Calculated properties

At the r²SCAN level, NbRuAu [Cmcm, orthorhombic] shows a minimum Nb–Ru interatomic distance of 2.69 Å and a first-neighbor distance r(Au–Au) of 2.76 Å.
At the r2SCAN shifted to the HSE06 gap level, KAl(CO<sub>3</sub>)<sub>2</sub> [R-3, rhombohedral] shows a RI (long-wavelength limit) of 1.58, an electronic contribution to the dielectric constant of 2.51, a 589 nm refractive index of 1.60, a long-wavelength refractive-index anisotropy of 0.157, a Δn(589 nm) of 0.165 and a V-number of 72.